HSEsol run on MgCo2Al3 (space group P4/mmm, no. 123), fixed MgRu2Al3 cell finished: density of states within about 0.2 eV of the Fermi level = 0.268 states/eV per atom, spin polarisation near the Fermi level = -15.08 %, largest spin moment on one atom = 1.228 μB
rVV10 run on Hf3S3Se2Te (space group P3m1, no. 156) finished: density of states within about 0.2 eV of the Fermi level = 0.213 states/eV per atom, shear modulus (Hill average) = 22.45 GPa, Young's modulus (Hill average) = 55.71 GPa, elastic constant C11 = 111.6 GPa, elastic constant C12 = 22.92 GPa, elastic constant C13 = 11.85 GPa
LDA run on MgSc2InN (space group P4/mmm) finished: density of states within about 0.2 eV of the Fermi level = 0.236 states/eV per atom
GGA-PBEsol run on Hf2Ta3Pt (space group R-3m, no. 166) finished: density of states within about 0.2 eV of the Fermi level = 0.695 states/eV per atom